First-principles data

- aluminum incorporated at one Si lattice site 6.1 Å beneath the CoSi2(111) surface (Si-terminated): BEEF-vdW on rescaled rev-vdW-DF2 geometries (remark: the same calculation in rev-vdW-DF2 missed its lab check on pure metals; the thin clean slab is slightly more stable with its upper planes slid) substitutional formation energy E_form (Al supplied by solid aluminum, Si removed to solid silicon) 0.10 eV
- substitutional C at the Mo site 1.5 Å below the Si-terminated Mo3Si(110) surface, C shifts off the site during geometry optimization: BEEF-vdW on rescaled rev-vdW-DF2 geometries (remark: the same calculation in rev-vdW-DF2 missed its lab check on pure metals) substitution energy E_subst with CH4 gas minus 2 H2 as the C source and solid Mo as the Mo sink 3.80 eV, segregation energy E_seg with respect to the same type of site at a depth of 4.1 Å (negative if this site is favoured) -0.47 eV
- Nb(110) with one top-layer Nb atom replaced by P: BEEF-vdW on rescaled rev-vdW-DF2 geometries (remark: the same calculation in rev-vdW-DF2 missed its lab check on pure metals) P-on-Nb defect formation energy E_f (chemical potentials: gas-phase PH3 − 3/2 H2 for P, elemental solid for Nb) -1.98 eV, segregation energy E_seg with respect to the same type of site at a depth of 4.6 Å (negative if this site is favoured) -0.74 eV
- S in place of one Ni atom 0.3 Å below the Ni/Si-terminated NiSi(111) surface, axes b < a < c, S relaxes off the site: BEEF-vdW on rescaled rev-vdW-DF2 geometries (remark: the same calculation in rev-vdW-DF2 missed its lab check on pure metals) substitution energy with S referenced to gas-phase H2S minus H2 and Ni to ferromagnetic bulk Ni -0.08 eV, segregation energy E_seg with respect to the same type of site at a depth of 4.0 Å (negative if this site is favoured) -3.17 eV